First-principles data

r²SCAN+rVV10 run on La3GeTe2 (C2/m) finished: net magnetic moment μ = 0.0 Bohr magnetons per atom
r²SCAN run on cesium titanium sulfide (Cs3TiS3) (#64) finished: net magnetic moment μ = 0.0 Bohr magnetons per atom